First-principles data

A surface Zn atom (bonded to 4 O; 1.1 Å below the adsorbate-free surface's top heavy atom; one of 3 alike) beside reacted AlCl3 (split into AlCl2 (on O and Zn) and Cl (on Zn)) on hydroxylated wurtzite ZnO(0001) surface with 5.6 OH per nm² in bridge sites (0.92 nm⁻² coverage) was studied in r2SCAN ΔSCF on r2SCAN+rVV10 geometries (remark: its lab check passed, but had no case like this; the slab has an unscreened polarization field; the slab's own field lowers the top's lines by roughly 0.2 eV against the substrate's; its calibration, in a metal, may not carry over; other products may be lower), where its core-level Zn 2p3/2 binding energy (from the vacuum level of the adsorbate-free surface, calibrated to one measured line) equals 1024.53 eV.